Q: What does the learned potential PET-MAD, at its own relaxed structure and not DFT's give for zinc tantalum oxide (Zn5Ta2O5) (P1)?
A: The V0 (MLIP-relaxed structure) is 14.15 Å^3/atom, the formation energy ΔEf with structures relaxed and evaluated by a machine-learned interatomic potential is -1.689 eV atom⁻¹ and the formation energy with respect to competing phases, with relaxations and energies from the same ML interatomic potential is 115 meV per atom.

Task: estimate the r2SCAN meta-GGA result for FeSrAsO (P21/m).
Answer: formation energy from the elements -1.5 eV atom⁻¹

Task: estimate the r2SCAN+rVV10 result for Al2Mn5K3Ge2O18 (P1).
Answer: bulk elastic modulus 75 GPa

Task: estimate the r2SCAN meta-GGA result for Ru4GeAs3 (R3).
Answer: formation energy from the elements -0.2 eV atom⁻¹